Computed values

the gas-phase dissociative electron attachment e⁻ + VO(OiPr) → VO⁻ + OiPr was studied in CCSD(T)//ωB97X-D3(BJ) (remark: not checked against measurements; some of this molecule's thresholds have a large triples correction; spin-contaminated), where its minimum energy thermochemically required for the reaction at 0 K equals 3.01 eV.

Within PBE0-D3(BJ)//ωB97X-D3(BJ), the gas-phase dissociative ionization e⁻ + TaCl4Br → TaCl4⁺ + Br + 2 e⁻ (remark: not checked against measurements) is found to have a minimum energy thermochemically required for the reaction at 0 K of 10.11 eV.

Within B2GP-PLYP-D3(BJ)//ωB97X-D3(BJ), the gas-phase dissociative electron attachment e⁻ + ZrEt4 → ZrEt3⁻ + C2H5 (remark: not checked against measurements) is found to have a minimum energy thermochemically required for the reaction at 0 K of 2.45 eV.

Within CCSD(T)//ωB97X-D3(BJ), the gas-phase dissociative electron attachment e⁻ + c-C3H6 → C3H5⁻ (SMILES [CH]1CC1) + H (parent molecule: cyclopropane) (remark: not checked against measurements) is found to have a minimum energy thermochemically required for the reaction at 0 K of 4.24 eV.

the gas-phase dissociative ionization e⁻ + MoCp(allyl)(CO)2 → MoCp(allyl)(CO) + CO⁺ + 2 e⁻ was studied in ωB97M-V//ωB97X-D3(BJ) (remark: not checked against measurements; a ground state's spin is unsure), where its minimum energy thermochemically required for the reaction at 0 K equals 16.10 eV.

MoCl₂⁻ formation through loss of neutral OH in DEA to gaseous MoCl₂(OH) was studied in ωB97M-V//ωB97X-D3(BJ) (remark: not checked against measurements), where its minimum energy thermochemically required for the reaction at 0 K equals 1.90 eV.

the gas-phase dissociative ionization e⁻ + SnCl2(OEt) → SnCl2 + OEt⁺ (rearranged) + 2 e⁻ was studied in ωB97M-V//ωB97X-D3(BJ) (remark: not checked against measurements), where its minimum energy thermochemically required for the reaction at 0 K equals 7.55 eV.

the reaction Ga(O₂CH)(g) + e⁻ → Ga(g) + O₂CH⁺(g, rearranged) + 2e⁻ was studied in B2GP-PLYP-D3(BJ)//ωB97X-D3(BJ) (remark: not checked against measurements), where its minimum energy thermochemically required for the reaction at 0 K equals 12.30 eV.

the gas-phase dissociative ionization e⁻ + SeH(NEtMe) → Se(NEtMe)⁺ + H + 2 e⁻ was studied in B2GP-PLYP-D3(BJ)//ωB97X-D3(BJ) (remark: not checked against measurements), where its minimum energy thermochemically required for the reaction at 0 K equals 10.13 eV.

the gas-phase ion-pair formation e⁻ + BMe2(NSi2H6) → BMe2⁺ + NSi2H6⁻ + e⁻ was studied in ωB97M-V//ωB97X-D3(BJ) (remark: not checked against measurements), where its minimum energy thermochemically required for the reaction at 0 K equals 8.71 eV.

Within CCSD(T)//ωB97X-D3(BJ), the gas-phase dissociative ionization e⁻ + InMe2(OH2) → InMe(OH2) + CH3⁺ + 2 e⁻ (remark: not checked against measurements) is found to have a minimum energy thermochemically required for the reaction at 0 K of 10.90 eV.

the gas-phase ion-pair formation e⁻ + FeCpCl(CO) → FeCl(CO)⁺ + Cp⁻ + e⁻ was studied in B2GP-PLYP-D3(BJ)//ωB97X-D3(BJ) (remark: not checked against measurements; a ground state's spin is unsure), where its minimum energy thermochemically required for the reaction at 0 K equals 8.79 eV.

Within CCSD(T)//ωB97X-D3(BJ), dissociative ionization of gaseous Bi(SiH₃) to Bi + SiH₃⁺ + 2 e⁻ by electron impact (remark: not checked against measurements) is found to have a minimum energy thermochemically required for the reaction at 0 K of 9.94 eV.

the gas-phase dissociative ionization e⁻ + Ru(EtCp)Me(CO) → Ru(EtCp)(CO)⁺ + CH3 + 2 e⁻ was studied in ωB97M-V//ωB97X-D3(BJ) (remark: not checked against measurements), where its minimum energy thermochemically required for the reaction at 0 K equals 8.73 eV.

the gas-phase dissociative ionization e⁻ + Mo(CO)5(PMe3) → Mo(CO)5 + PMe3⁺ + 2 e⁻ was studied in ωB97M-V//ωB97X-D3(BJ) (remark: not checked against measurements), where its minimum energy thermochemically required for the reaction at 0 K equals 9.72 eV.

Within PBE0-D3(BJ)//ωB97X-D3(BJ), dissociative ionization of gaseous B(CO) to B + CO⁺ + 2 e⁻ by electron impact (remark: not checked against measurements) is found to have a minimum energy thermochemically required for the reaction at 0 K of 15.61 eV.

Within ωB97M-V//ωB97X-D3(BJ), the gas-phase dissociative electron attachment e⁻ + HfCpBr2 → HfCpBr + Br⁻ (remark: not checked against measurements; a ground state's spin is unsure; spin-contaminated) is found to have a minimum energy thermochemically required for the reaction at 0 K of 1.21 eV.

the gas-phase dissociative electron attachment e⁻ + TiF4(PH3) → TiF3(PH3)⁻ + F was studied in PBE0-D3(BJ)//ωB97X-D3(BJ) (remark: not checked against measurements), where its minimum energy thermochemically required for the reaction at 0 K equals 4.57 eV.

Within CCSD(T)//ωB97X-D3(BJ), the electron-induced loss of a singly charged oxygen cation from gas-phase NbO₂Br leaving neutral NbOBr and 2 free electrons (remark: not checked against measurements; a large triples correction) is found to have a minimum energy thermochemically required for the reaction at 0 K of 20.37 eV.

Within CCSD(T)//ωB97X-D3(BJ), the Cl⁻ + AlCl(OH₂)⁺ ion-pair channel of gas-phase AlCl₂(OH₂) under electron impact (remark: not checked against measurements) is found to have a minimum energy thermochemically required for the reaction at 0 K of 7.56 eV.

the electron-induced loss of a singly charged hydrogen cation from gas-phase C₆HF₅ leaving neutral C₆F₅ and 2 free electrons (parent molecule: pentafluorobenzene) was studied in r2SCAN-D4//ωB97X-D3(BJ), where its minimum energy thermochemically required for the reaction at 0 K equals 18.44 eV.

B⁻ production from gas-phase BO by electron attachment with O atom loss was studied in ωB97M-V//ωB97X-D3(BJ) (remark: not checked against measurements), where its minimum energy thermochemically required for the reaction at 0 K equals 7.94 eV.

the gas-phase dissociative ionization e⁻ + TiCl2(OEt) → TiCl(OEt)⁺ + Cl + 2 e⁻ was studied in ωB97M-V//ωB97X-D3(BJ) (remark: not checked against measurements), where its minimum energy thermochemically required for the reaction at 0 K equals 11.75 eV.

Within CCSD(T)//ωB97X-D3(BJ), the dissociation of an isolated CH₂FCl molecule into CHFCl and H⁻ upon capture of a free electron (remark: not checked against measurements) is found to have a minimum energy thermochemically required for the reaction at 0 K of 3.48 eV.

Within r2SCAN-D4//ωB97X-D3(BJ), the gas-phase DEA reaction PH₃ + e⁻ → PH₂⁻ + H (remark: not checked against measurements) is found to have a minimum energy thermochemically required for the reaction at 0 K of 2.23 eV.

the gas-phase dissociative electron attachment e⁻ + nBu → CH3CH2CH2CH⁻ + H (parent molecule: butyl radical) was studied in ωB97M-V//ωB97X-D3(BJ) (remark: not checked against measurements), where its minimum energy thermochemically required for the reaction at 0 K equals 4.01 eV.

Within r2SCAN-D4//ωB97X-D3(BJ), dissociative electron ionisation of an isolated CoO(OH) molecule into CoO⁺, neutral OH and 2 outgoing electrons (remark: not checked against measurements) is found to have a minimum energy thermochemically required for the reaction at 0 K of 12.69 eV.

the gas-phase dissociative electron attachment e⁻ + Co(CO)2(NO)(OH2) → Co(CO)2(OH2) + NO⁻ was studied in B2GP-PLYP-D3(BJ)//ωB97X-D3(BJ) (remark: not checked against measurements; spin-contaminated), where its minimum energy thermochemically required for the reaction at 0 K equals 1.99 eV.

the gas-phase dissociative ionization e⁻ + Ga(allyl)2 → Ga(allyl) + allyl⁺ + 2 e⁻ was studied in PBE0-D3(BJ)//ωB97X-D3(BJ) (remark: not checked against measurements), where its minimum energy thermochemically required for the reaction at 0 K equals 8.78 eV.

Within ωB97M-V//ωB97X-D3(BJ), the H⁻ + GeF₂Cl⁺ ion-pair channel of gas-phase GeHF₂Cl under electron impact (remark: not checked against measurements) is found to have a minimum energy thermochemically required for the reaction at 0 K of 12.11 eV.

Within PBE0-D3(BJ)//ωB97X-D3(BJ), the gas-phase dissociative electron attachment e⁻ + Ga(NMe2) → Ga⁻ + NMe2 (remark: not checked against measurements; an atom's spin-orbit lowering may be too small) is found to have a minimum energy thermochemically required for the reaction at 0 K of 2.67 eV.

Within r2SCAN-D4//ωB97X-D3(BJ), the gas-phase ion-pair formation e⁻ + SrH → Sr⁺ + H⁻ + e⁻ (remark: not checked against measurements) is found to have a minimum energy thermochemically required for the reaction at 0 K of 6.76 eV.